Task: estimate the SevenNet-0 (machine-learned potential) result for Sn (Fm-3m).
Answer: elastic Debye temperature 83.18 K
Experiment gives Sn (metallic, I41/amd) a Debye temperature of 200 K.

Q: What does DFT-LDA give for rock-salt SnP (Fm-3m)?
A: The volume is 21 Å³ per atom.

Task: estimate the DFT-LDA result for rock-salt LaAs (Fm-3m).
Answer: bulk modulus 77 GPa
Experimentally, it has a bulk modulus of 92 GPa.

Task: estimate the rigid-ion Morse (force field) result for Mg2TiGeO6 (R3).
Answer: shear modulus (Hill average) 84.60 GPa, Young's modulus (Hill average) 218.7 GPa, elastic constant C11 349.6 GPa, elastic constant C12 136.4 GPa, elastic constant C13 85.53 GPa and elastic constant C33 284.1 GPa